## sinoite (disilicon dinitride oxide), Si-site B, defect charge -1, C1 point symmetry
PBEsol at r²SCAN's lattice results
length of the defect's B-O bond: 1.483 Å